Simulation summary

At the HSE level, tetragonal PtLaAs [I4_1md, tetragonal] (+3% (110) biaxial strain) shows a lowest zone-centre optic mode frequency (negative when imaginary) of 37.44 1/cm.
According to r²SCAN, tetragonal GaY2Si2 [P4/mbm, tetragonal] has a mean atomic volume of 20.6 Å³/atom.
According to GGA-PBEsol, hexagonal InGaTa4C2 [P-6m2, hexagonal] has an incompressibility of 201 GPa.
According to CHGNet 0.3.0 (machine-learned potential), monoclinic Ag6AsPS8 [Pm, monoclinic] (under uniaxial strain of -2.4% in the [100] direction) (remark: without LO-TO splitting) has a maximum zone-center phonon frequency (no LO-TO splitting) of 390 1/cm.
At the r²SCAN level, monoclinic Ir3Rb2CsO6 [Cm, monoclinic] shows a formation energy of -0.97 eV/atom.
At the GGA-PBEsol level, rhombohedral HfZnN2 [R-3m, rhombohedral] (remark: doubtful: two programs disagree under PBEsol) shows a Δn (n_e − n_o) of 0.080.
At the HSE level, trigonal TlMgO6Br [P312, trigonal] shows an incompressibility of 136 GPa.
According to SevenNet-l3i5 (machine-learned potential), cubic Mn7Pd [Fm-3m, cubic] has a mean atomic volume of 11.3 Å³/atom.
At the HSE level, monoclinic AlGaIn2As3P [Cm, monoclinic] (-1% (001) biaxial strain) shows a mean atomic volume of 24.6 Å³/atom.
According to GGA-PBEsol, PdPtSb2 [P-3m1] has a density of states within about 0.2 eV of the Fermi energy of 0.487 states/eV per atom, a direction-averaged Drude plasma frequency of 6.445 eV, an intraband plasma energy for polarisation parallel to the basal plane of 6.676 eV, an ω_p ∥ c of 5.958 eV, a direction-averaged ρλ of 10.11 10⁻¹⁶ Ω m² and a ρ_0λ within the basal plane of 9.551 10⁻¹⁶ Ω m².
At the MACE-MPA-0 (machine-learned potential) level, In4PAsSb2 [Cm] shows a shear modulus (VRH average) of 18.28 GPa, a Hill Young's modulus E_H of 48.45 GPa, a Voigt-Reuss-Hill Poisson ratio ν_VRH of 0.326, a hardness (Vickers, empirical estimate) of 2.760 GPa, a longitudinal sound velocity v_l (polycrystalline) of 3.671 km s⁻¹ and a transverse elastic wave velocity in the polycrystal of 1.867 km s⁻¹.
According to HISS, rhombohedral MgPb4S5 [R-3m, rhombohedral] has a mean atomic volume of 24.5 Å³/atom.
According to DFT-LDA, tetragonal ZnK2O2 [I4/mmm, tetragonal] has an incompressibility of 50 GPa.
According to GLLB-SC, tetragonal B2AsSb [P-4m2, tetragonal] (under uniaxial strain of -1.5% in the [001] direction) has a theoretical VBM–CBM gap of 1.05 eV.
According to r²SCAN, rhombohedral Ba2NCl [R-3m, rhombohedral] has a lowest zone-centre optic mode frequency (negative when imaginary) of 65.33 1/cm, a directionally averaged lattice thermal conductivity κ_L at 300 K of 1.393 W m-1 K-1, a lattice thermal conductivity perpendicular to the c axis at 300 K of 1.583 W m-1 K-1, a c-axis lattice thermal conductivity at 300 K of 1.013 W m-1 K-1 and an average κ_L at 300 K (isotopically pure) of 1.397 W m-1 K-1.
According to GGA-PBEsol, monoclinic ZnAg2SiS2Se2 [C2, monoclinic] has a lowest zone-centre optic mode frequency (negative when imaginary) of 43.53 1/cm.
At the GGA-PBEsol level, cubic Mg3SiO [Pm-3m, cubic] shows a mean atomic volume of 14.7 Å³/atom.
According to GGA-PBEsol, tetragonal ZnLi3 [I4/mmm, tetragonal] has a density of states within about 0.2 eV of the Fermi energy of 0.391 states/eV per atom and an avg. Fermi velocity v_F of 8.295 10⁵ m/s.
At the GGA-PBEsol level, BeHgMg2Te4 [R3m] shows a mean atomic volume of 30.7 Å³/atom.
At the GGA-PBEsol level, tetragonal Ta2SrBaO6 [P4/mmm, tetragonal] shows a c33 of 400.3 GPa, a c44 of 64.48 GPa, a Voigt-Reuss-Hill Poisson ratio ν_VRH of 0.298, a longitudinal sound velocity v_l (polycrystalline) of 6.114 km s⁻¹, a transverse elastic wave velocity in the polycrystal of 3.282 km s⁻¹ and a Θ_D (elastic) of 461.4 K.
According to rVV10, monoclinic ZnPb2O2Br2 [C2/m, monoclinic] has a lowest zone-centre optic mode frequency (negative when imaginary) of 58.30 1/cm.
At the GGA-PBEsol level, Sr3MgIn2 [P4/mmm] (remark: without LO-TO splitting) shows a maximum zone-center phonon frequency (no LO-TO splitting) of 159 1/cm.
At the r²SCAN level, tetragonal Zn3BeS4 [I-42m, tetragonal] shows an average electron effective mass of 0.24 m_0.
According to HSE03, Rh2ZnIn [P4/mmm] has a theoretical VBM–CBM gap of 0.00 eV.
At the HSE level, tetragonal Cd2SiGeN4 [I-4, tetragonal] shows a mean atomic volume of 12.3 Å³/atom.
At the MS1 level, TaWCN [P-6m2] shows a mean atomic volume of 10.6 Å³/atom.
At the DFT-LDA level, tetragonal TiSc2Mg [P4/mmm, tetragonal] (remark: without LO-TO splitting) shows a maximum zone-center phonon frequency (no LO-TO splitting) of 264 1/cm.
At the DD-r²SCANH level, Al3P2Sb [Imm2] shows a theoretical E_g^dir of 1.442 eV.
At the DFT-LDA level, Ca2LaS3 [P-3m1] shows a density of states within about 0.2 eV of the Fermi energy of 0.259 states/eV per atom.
At the r²SCAN+D3(BJ) level, rhombohedral TaSe2 [R-3m, rhombohedral] (under uniaxial strain of -0.75% in the [11-20] direction) shows a lowest zone-centre optic mode frequency (negative when imaginary) of 152.3 1/cm.
At the optB88-vdW level, VMoPd [P4/nmm] shows a density of states within about 0.2 eV of the Fermi energy of 1.004 states/eV per atom.
At the DFT-LDA level, orthorhombic RuNiSrSiGe [C222_1, orthorhombic] (remark: doubtful: it includes the strain energy of another functional's geometry) shows a ΔE_mix vs. I-4m2 SrNiRuGe2 and I-4m2 SrNiRuSi2 of -4.686 meV per atom.